MgO, Co_Mg, charge -1, spin 1, about Oh symmetry, nucleus: Mg with 6 O at 2.01 to 2.11 Å, 4.22 Å from the atom with the most spin, mean of 6 alike by PBEsol on HSE06 geometries (remark: the isotropic part lacks core polarization) → isotropic part of the ²⁵Mg hyperfine tensor -1.48 MHz, axial component b of the ²⁵Mg hyperfine tensor (A_∥ = A_iso + 2b) -0.14 MHz